Simulation summary

We ran SevenNet-l3i5+D3(BJ) (machine-learned potential) on tetragonal Na4Be4AsP3 (I4mm) and found that its volume per atom is 15 Å³/atom.

We ran TASK on InGeCrF6 (P3) (-0.75% uniaxial strain along [11-20]) and found that its largest atomic spin magnetic moment is 3.059 μ_B.

We ran WC on rhombohedral silver aluminium sulfide (AgAlS2) (R-3m) and found that its calculated minimum direct band gap is 2.001 eV. In the lab, AgAlS2 (chalcopyrite, I-42d) shows a band gap of 3.13 eV.

We ran rVV10 on Mo4S3SeTe4 (P3m1) (-1.6% biaxial strain in the (0001) plane) and found that its volume per atom is 22 Å³/atom.